Calculated properties

Calculations on the (10-10) surface plane of Ge9Pd25 [P-3] (Pd termination above Pd and Pd4Ge3 and, on the other side, Pd termination above 2 Pd) with r2SCAN meta-GGA yield a mean surface energy of 1.37 J/m² and a mean tensile surface stress averaged over directions of 2.4 N/m.
With r2SCAN meta-GGA, we obtain for a neutral S vacancy defect in distorted perovskite CaHfS3 (Wyckoff 8d, x = 0.19, y = 0.56, z = 0.68, sulfur-rich growth) a defect formation energy of 4.44 eV.
Calculations on the (1 0 1) surface plane of C2Ce2W [P4_2/mnm] (Ce termination above C and, on the other side, W termination above CeC) with r2SCAN meta-GGA yield a mean surface energy of 1.70 J/m² and a mean tensile surface stress averaged over directions of 0.9 N/m.
With DD-RSH-CAM, we obtain for a P vacancy defect in ordered BeSnAs1.5P0.5 [C2] a transition level above valence band (+1/0) of 0.55 eV, a transition level below conduction band (+1/0) of 0.83 eV, a transition level above valence band (0/-1) of 0.87 eV and a transition level below conduction band (0/-1) of 0.51 eV.